[r2SCAN] SrIrCu2 (R3m), 193Ir Mössbauer spectrum: quadrupole splitting (Ir) = 3.24 mm/s, field gradient Vzz (Ir) = 21.0 ×10²¹ V/m², field gradient's asymmetry (Ir) = 0.00